Calculated properties

| Compound | System | Theory | Remark | Thermodynamic transition level ε(+2/0) relative to the valence band maximum of amorphous InGaZnO4 [eV] |
|---|---|---|---|---|
| near-interfacial V_O in model 2 of an amorphous SiO2/InGaZnO4 bilayer, both layers amorphous | a-InGaZnO4 side, 4.4 Å from interface 2, local coordination 1 Ga + 1 In + 1 Zn | r²SCAN | one site in one model; one charge is only metastable; the glass itself may hold the carrier; the defect moves or rebonds away from this site; not converged with the cell's size; a lower structure may be missing; the same calculation in HSE06 missed its lab check | 2.20 |